Computed values

Task: estimate the LAK on r2SCAN geometries result for a Ga atom (with a share of the trapped electrons; neighbours O at 1.86, 1.89 and 1.90 Å; nearest metal Ga at 2.35 Å; 1.77 Å from the defect) at an O vacancy holding one H (charge -1; as H on metal; the missing O was bonded to 3 Ga; nearest metals Ga at 1.8 Å, Ga at 1.8 Å, Ga at 1.9 Å, Zn at 3.6 Å and Ga at 3.6 Å) in amorphous GaZnO_x (Ga/Zn = 5/1) (remark: such values missed their lab check; a learned potential made the glass; metals trap two of the electrons; the sign means little, as η is near 1).
Answer: ⁷¹Ga quadrupolar coupling constant C_Q -26.1 MHz and EFG asymmetry parameter η 0.89

Q: What does DD-PBE0 on HSE06 geometries give for Fe on Ga's site next to Zn on Ga's site in β-Ga2O3 (space group C2/m) (charge -1, spin 5/2, on the Ga site with 4 O at a mean 1.84 Å and the Ga site with 6 O at a mean 2.00 Å, about C1 symmetry, nucleus: Zn with 4 O at 1.92 to 1.96 Å, part of the defect, 3.27 Å from the atom with the most spin)?
A: The ⁶⁷Zn quadrupolar coupling constant C$_Q$ is 8.54 MHz and the N↑ − N↓ in the atom's Voronoi cell is 0.007 electrons.

Task: estimate the HSE06 on r2SCAN geometries result for chromium interstitial in amorphous InGaZnO$_4$ (total charge +3, E$_F$ halfway between the band edges, sample mean over cells with the metal at each cell's lowest-energy site) (remark: not checked against measurements; a learned potential made the glass).
Answer: solution energy with a gas-phase Cr atom as reference -7.98 eV

Q: What does r2SCAN+rVV10 give for pyridine adsorbed on bare Ag(111) (coverage 0.87 per nm², intact) (remark: this method missed its lab check)?
A: The E$_{ads}$ (negative for stable adsorption) is -0.75 eV.

Task: estimate the ωB97M-V/SMD//B3LYP-D4 result for the third transition state for cleavage of the Si–O bond in the SiO$_2$ cluster model Si(OSiH$_3$)(OH)$_2$-OSiH$_3$ by HF$_2$⁻ in aqueous solution (4 further explicit waters, etchant at 1 mol/L, associative path; at this point: Si-O breaks).
Answer: Wiberg bond index of the Si–O bond to the leaving group 0.21, IAO charge on the central Si atom 1.93 e and IAO charge on the leaving O -0.87 e

Q: What does r2SCAN ΔSCF on r2SCAN+rVV10 geometries give for an N atom (bonded to 3 Si) of intact adsorbed trisilylamine on clean m-HfO$_2$(001) (at a coverage of 0.95/nm²) (remark: its lab check passed, but had no case like this; the surface is metastable, as it has a lower form; at best metastable, as a reacted form is lower; a bond of the surface opens)?
A: The N 1s BE (vs. E$_{vac}$ of the adsorbate-free surface, one-point calibration to experiment) is 403.31 eV.

Q: What does optB88-vdW//rev-vdW-DF2 give for Pt(CH$_3$)(CO)$_2$* dissociation into Pt(CO)$_2$* and CH$_3$* on Pt(111) (remark: this method puts whole depositions too far uphill; a ligand is bound by another atom than usual)?
A: The ΔE$_{rxn}$ (species adsorbed separately) is -0.22 eV.

Task: estimate the PBEsol on r2SCAN geometries result for diffusion of interstitial Mn in hafnium (space group No. 194) (remark: the same calculation in r2SCAN missed its lab check).
Answer: energy of the highest transition state relative to the substitutional impurity 1.09 eV

Q: What does DFT (r2SCAN) give for a Fe substitutional on La (FeLa) in A-type lanthanum oxide?
A: The minimum Fe–O interatomic distance in charge state 0 is 1.90 Å, the displacement of Fe from the lattice site in charge state 0 is 0.77 Å, the minimum Fe–O interatomic distance in charge state -1 is 1.93 Å, the displacement of Fe from the lattice site in charge state -1 is 0.42 Å, the minimum Fe–O interatomic distance in charge state -2 is 1.87 Å and the displacement of Fe from the lattice site in charge state -2 is 1.06 Å.

Q: What does rev-vdW-DF2 give for gaseous C3H9B3Cl9N3Si3 (SMILES Cl[Si](Cl)(Cl)CB1NB(C[Si](Cl)(Cl)Cl)NB(C[Si](Cl)(Cl)Cl)N1) (from the crystal with space group R3c, 2 formula units per primitive cell)?
A: The dipole moment is 4.85 D, the lowest harmonic vibrational frequency is 13 cm-1, the average Si–Cl bond length is 2.055 Å, the average B–N bond length is 1.434 Å, the average B–C bond length is 1.584 Å and the average Si–C bond length is 1.855 Å.

Task: estimate the HSE06//r2SCAN+rVV10 result for the removal of one surface atom as GeCl2(g) on Ge(110)-H surface (one H on each top Ge atom) at an adsorbed HCl coverage of 2.9 per nm² (cell area 1.36 nm²) (remark: not checked against measurements; a rebuilt layer, which a real surface needn't reach; an upper bound).
Answer: lowest removal energy found among the sites, with any ligands supplied by the surface 0.65 eV

Q: What does PBEsol ΔSCF on r2SCAN+rVV10 geometries give for a Si atom (bonded to H and 3 Cl, and to O of the surface) of intact adsorbed SiHCl3 on clean MgO(100) surface (at a coverage of 0.71/nm²) (remark: not checked against measurements; a bond of the surface opens)?
A: The Si 2p3/2 core-level binding energy shift ΔE$_B$ referenced to Si coordinated by H and 3 Cl in the free SiHCl$_3$ molecule is -2.43 eV.